Computed values

[r²SCAN] samarium tantalate (space group P2/c): mean Bader charge (Sm) = 2.27 e, mean Bader charge (Ta) = 2.97 e, mean Bader charge (O) = -1.31 e
[r²SCAN] Zn₄Al₃ (space group P1̄): mean Bader charge (Zn) = -0.37 e, mean Bader charge (Al) = 0.49 e
[r²SCAN] double perovskite Ba₂CaTeO₆: mean Bader charge (Ba) = 1.60 e, mean Bader charge (Ca) = 1.58 e, mean Bader charge (Te) = 3.42 e, mean Bader charge (O) = -1.37 e
[r²SCAN] Mg2In3Bi (space group P-1): mean Bader charge (Mg) = 1.46 e, mean Bader charge (In) = -0.36 e, mean Bader charge (Bi) = -1.85 e
[r²SCAN] Rb₂Be₂Si₆O₁₅ (space group Cmc2₁): mean Bader charge (Rb) = 0.89 e, mean Bader charge (Be) = 1.77 e, mean Bader charge (Si) = 3.35 e, mean Bader charge (O) = -1.69 e
[r2SCAN+U] FrUI₆ (space group C2): mean Bader charge (Fr) = 0.88 e, mean Bader charge (U) = 2.02 e, mean Bader charge (I) = -0.48 e
[r²SCAN] beta-magnesium silver antimonide: mean Bader charge (Mg) = 1.60 e, mean Bader charge (Ag) = -0.34 e, mean Bader charge (Sb) = -1.26 e
[r²SCAN] ZrTa3Fe8 (space group R3m): mean Bader charge (Zr) = 1.45 e, mean Bader charge (Ta) = 0.76 e, mean Bader charge (Fe) = -0.47 e
[r²SCAN] Li₅Ni₃N₃ (space group P6̄2m): mean Bader charge (Li) = 0.87 e, mean Bader charge (Ni) = 0.17 e, mean Bader charge (N) = -1.63 e
[r²SCAN] Pd₆GeAs₂ (space group P6̄2m): mean Bader charge (Pd) = -0.10 e, mean Bader charge (Ge) = 0.47 e, mean Bader charge (As) = 0.05 e
[r²SCAN] YScSe₂ (space group R3̄m): mean Bader charge (Y) = 1.69 e, mean Bader charge (Sc) = 1.57 e, mean Bader charge (Se) = -1.63 e
[r²SCAN] Mg₂Pd₃Al (space group Cmmm): mean Bader charge (Mg) = 1.59 e, mean Bader charge (Pd) = -1.64 e, mean Bader charge (Al) = 1.74 e
[r²SCAN] LaYCuZn (space group P4mm): mean Bader charge (La) = 1.13 e, mean Bader charge (Y) = 1.50 e, mean Bader charge (Cu) = -1.38 e, mean Bader charge (Zn) = -1.25 e
[r2SCAN+rVV10] C₁₃H₁₇ClN₂O₃S (space group P1̄): mean Bader charge (C) = 0.36 e, mean Bader charge (H) = 0.11 e, mean Bader charge (O) = -1.18 e, mean Bader charge (N) = -1.33 e, mean Bader charge (S) = -0.04 e, mean Bader charge (Cl) = -0.34 e
[r²SCAN] Rh₂ZrAl (space group Fm3̄m): mean Bader charge (Rh) = -1.59 e, mean Bader charge (Zr) = 1.71 e, mean Bader charge (Al) = 1.48 e
[r²SCAN] BaGa₃Sn (space group I4mm): mean Bader charge (Ba) = 1.27 e, mean Bader charge (Ga) = -0.25 e, mean Bader charge (Sn) = -0.53 e
[r2SCAN+rVV10] Hg3PaSe2F6 (space group C2/m): mean Bader charge (Hg) = 0.48 e, mean Bader charge (Pa) = 3.27 e, mean Bader charge (Se) = -0.22 e, mean Bader charge (F) = -0.71 e
[r²SCAN] Mn₈Ge (space group Fmmm): mean Bader charge (Mn) = 0.12 e, mean Bader charge (Ge) = -0.96 e
[r²SCAN] Mg₂Pd₃As₂ (space group C2/m): mean Bader charge (Mg) = 1.62 e, mean Bader charge (Pd) = -0.66 e, mean Bader charge (As) = -0.64 e
[r²SCAN] Pd₇Cu₂ (space group P3̄1m): mean Bader charge (Pd) = -0.08 e, mean Bader charge (Cu) = 0.28 e
[r²SCAN] NpCd₁₁ (space group Pm3̄m): mean Bader charge (Np) = 1.38 e, mean Bader charge (Cd) = -0.13 e
[r²SCAN] MgZnGa₁₄ (space group Cmmm): mean Bader charge (Mg) = 1.56 e, mean Bader charge (Zn) = 0.10 e, mean Bader charge (Ga) = -0.12 e
[r²SCAN] ZrRuRhAl (space group F4̄3m): mean Bader charge (Zr) = 1.67 e, mean Bader charge (Ru) = -1.59 e, mean Bader charge (Rh) = -1.64 e, mean Bader charge (Al) = 1.56 e
[r2SCAN+rVV10] Bi₂ZnSe₄ (space group C2/m): mean Bader charge (Bi) = 1.14 e, mean Bader charge (Zn) = 0.86 e, mean Bader charge (Se) = -0.79 e
[r2SCAN+rVV10] CsCl-type cesium bromide (space group Pm3̄m): mean Bader charge (Cs) = 0.83 e, mean Bader charge (Br) = -0.83 e
[r²SCAN] Zr₆SnSb₂ (space group P6̄2m): mean Bader charge (Zr) = 0.96 e, mean Bader charge (Sn) = -2.01 e, mean Bader charge (Sb) = -1.89 e
[r²SCAN] NaPd₅As₂ (space group Immm): mean Bader charge (Na) = 0.84 e, mean Bader charge (Pd) = -0.17 e, mean Bader charge (As) = -0.01 e
[r²SCAN] Zr₃Ir₂PdZnGa₂ (space group Amm2): mean Bader charge (Zr) = 1.70 e, mean Bader charge (Ir) = -1.93 e, mean Bader charge (Pd) = -1.15 e, mean Bader charge (Zn) = -0.08 e, mean Bader charge (Ga) = 0.00 e
[r2SCAN+rVV10] RaPb₂Se₃ (space group Immm): mean Bader charge (Ra) = 1.45 e, mean Bader charge (Pb) = 0.94 e, mean Bader charge (Se) = -1.11 e
[r2SCAN+rVV10] CaCl2·2H2O (space group Pbcn): mean Bader charge (Ca) = 1.64 e, mean Bader charge (O) = -1.27 e, mean Bader charge (H) = 0.62 e, mean Bader charge (Cl) = -0.79 e
[r2SCAN+rVV10] K₂YCrSe₄ (space group P2/m): mean Bader charge (K) = 0.79 e, mean Bader charge (Y) = 1.95 e, mean Bader charge (Cr) = 1.31 e, mean Bader charge (Se) = -1.21 e
[r2SCAN+rVV10] HgSnCl₄ (space group C2/c): mean Bader charge (Hg) = 0.90 e, mean Bader charge (Sn) = 1.36 e, mean Bader charge (Cl) = -0.57 e